{"formula": "(10-14) RbScO2 surface", "sg": "R-3m", "case": "O termination above RbSc", "xc": "r²SCAN", "change in distance of the outermost O atoms from the slab midplane on relaxation [Å]": -0.11}